{"compound": "Li14ZnSn intermetallic", "space_group": "P4/mmm", "system": "(001)-oriented surface", "method": "DFT (r2SCAN)", "surface energy σ [J m⁻²]": 0.45}
{"compound": "Y6Rh5Cu intermetallic", "space_group": "Cmmm", "system": "(332)-oriented surface", "method": "DFT (r2SCAN)", "surface energy σ [J m⁻²]": 1.39}
{"compound": "scandium vanadium palladium antimonide ScV2Pd4Sb4", "space_group": "I-42m", "system": "(102)-oriented surface", "method": "DFT (r2SCAN)", "surface energy σ [J m⁻²]": 1.06}
{"compound": "Co5Ni2", "space_group": "C2/m", "system": "(111) surface", "method": "DFT (r2SCAN)", "surface energy σ [J m⁻²]": 2.61}
{"compound": "C12H8N4S2", "space_group": "P21/c", "system": "(010) surface", "method": "r²SCAN+rVV10", "surface energy σ [J m⁻²]": 0.14}
{"compound": "Hf3SbAs2", "space_group": "P63/mmc", "system": "(20-21)-oriented surface", "method": "DFT (r2SCAN)", "surface energy σ [J m⁻²]": 1.11}
{"compound": "zirconium vanadium chromium arsenide Zr4V3CrAs4", "space_group": "P4/mmm", "system": "(112)-oriented surface", "method": "DFT (r2SCAN)", "surface energy σ [J m⁻²]": 1.51}
{"compound": "chromium carbodiimide", "space_group": "R-3c", "system": "(11-20)-oriented surface", "method": "DFT (r2SCAN)", "surface energy σ [J m⁻²]": 0.85}
{"compound": "HfTiMnNiSi2", "space_group": "P21/m", "system": "(101)-oriented surface", "method": "r²SCAN+rVV10", "surface energy σ [J m⁻²]": 2.65}
{"compound": "ordered Mg0.5Zn0.5Te", "space_group": "Pna21", "system": "(120)-oriented surface", "method": "DFT (r2SCAN)", "surface energy σ [J m⁻²]": 0.31}
{"compound": "chalcopyrite silver indium sulfide", "space_group": "I-42d", "system": "(101)-oriented surface", "method": "r²SCAN+rVV10", "surface energy σ [J m⁻²]": 0.55}
{"compound": "Mn3Al10 intermetallic", "space_group": "P63/mmc", "system": "(10-10)-oriented surface", "method": "DFT (r2SCAN)", "surface energy σ [J m⁻²]": 1.37}
{"compound": "ZrSe2S", "space_group": "P21/m", "system": "(10-2) surface", "method": "r²SCAN+rVV10", "surface energy σ [J m⁻²]": 0.31}
{"compound": "lutetium cobalt carbide LuCoC", "space_group": "P21/c", "system": "(100)-oriented surface, spin polarisation off", "method": "DFT (PBEsol)", "surface energy σ [J m⁻²]": 1.30}
{"compound": "ZrNbFe4", "space_group": "F-43m", "system": "(210) surface", "method": "r²SCAN+rVV10", "surface energy σ [J m⁻²]": 2.93}
{"compound": "LiSi2N3", "space_group": "Pbcn", "system": "(110)-oriented surface", "method": "DFT (r2SCAN)", "surface energy σ [J m⁻²]": 1.82}
{"compound": "Ca2TeBr2", "space_group": "P-3m1", "system": "(0001)-oriented surface", "method": "r²SCAN+rVV10", "surface energy σ [J m⁻²]": 0.09}
{"compound": "strontium silicide SrSi9", "space_group": "R-3m", "system": "(0001)-oriented surface", "method": "DFT (r2SCAN)", "surface energy σ [J m⁻²]": 0.99}
{"compound": "copper iron oxide CuFe3O6", "space_group": "Ia-3", "system": "(111)-oriented surface", "method": "r²SCAN+U", "remark": "may be polar", "surface energy σ [J m⁻²]": 0.99}
{"compound": "wolframite-type indium vanadate", "system": "(010)-oriented surface", "method": "DFT (PBEsol)", "surface energy σ [J m⁻²]": 0.60}
{"compound": "iron tantalum oxide Fe5Ta3O15", "space_group": "C2/c", "system": "(001)-oriented surface", "method": "DFT (r2SCAN)", "remark": "may be polar", "surface energy σ [J m⁻²]": 0.67}
{"compound": "Mn2Ni4Al3 intermetallic", "space_group": "I4/mmm", "system": "(107)-oriented surface", "method": "DFT (r2SCAN)", "surface energy σ [J m⁻²]": 1.85}
{"compound": "tantalum technetium oxide Ta2TcO7", "space_group": "I-4m2", "system": "(103)-oriented surface", "method": "DFT (r2SCAN)", "surface energy σ [J m⁻²]": 1.44}
{"compound": "niobium chromium gallium carbide NbCr2GaC2", "space_group": "P63/mmc", "system": "(10-10)-oriented surface", "method": "DFT (r2SCAN)", "surface energy σ [J m⁻²]": 1.94}